Simulation summary

## hydroxylated m-ZrO2(-111), bridging OH coverage 4.5 nm⁻², reaction MoCl5 → MoCl4* + Cl* at a full inhibitor layer of bis(dimethylamino)dimethylsilane (bound by SiMe2(NMe2)2 + H* → SiC4H12N* + C2H7N; 2.3 per nm²), less one molecule per cell,, 1.33 nm² cell, gas at 10 Pa
transition-state theory on ωB97M-V//r2SCAN+rVV10 results
remark: not checked against measurements; from a constrained structure, not a true saddle; in the adsorbed product the ligand only bridges to the surface; other bonds change too; the product can fall back, so it assumes a further step that takes 1 s; with estimated vibrations
log₁₀ of the net reaction rate per surface site (s⁻¹) at 250 °C, side reactions ignored: -1.6
log₁₀ of the net reaction rate per surface site (s⁻¹) at 400 °C, side reactions ignored: -1.3
log₁₀ of the net reaction rate per surface site (s⁻¹) at 550 °C, side reactions ignored: -1.0

## Sr5Ti4O13 in the Ruddlesden-Popper structure, (001) film at +2% biaxial strain, space group Cmc21, the ideal Ruddlesden-Popper cell's axes a ≤ b, single domain at 0 K and fixed strain
r2SCAN+rVV10 with PBEsol's Born charges and ε∞ results
remark: this method missed its lab check; the cell is polar, so this may be a frozen ferroelectric's response
lowest principal value of the static dielectric constant κ: 34.6
middle eigenvalue of the static dielectric tensor: 61.1
highest principal value of the static permittivity tensor: 109